Simulation summary

| Crystal | System | Method | Remark | ΔE$_{r}$ (each adsorbed species calculated separately) [eV] |
|---|---|---|---|---|
| the reaction cyclo[CCHCHCHCH]* → CHCHCHCHC* on Ru(0001) | - | RPBE//rev-vdW-DF2 | not checked against measurements | -0.83 |
| reaction MoO(acac)2(OH)* → MoO(acac)2* + OH* on Mo(321) | acac: acetylacetonate | r2SCAN+rVV10//rev-vdW-DF2 | this method puts whole depositions too far uphill | -1.05 |